Computed values

We ran vdW-DF2 on V$_2$Cu$_3$Au in No. 6 (remark: doubtful: it includes the strain energy of another functional's geometry) and found that its energy of mixing from VAu2 and VCu2 in the Cmcm structure is 17.68 meV/atom.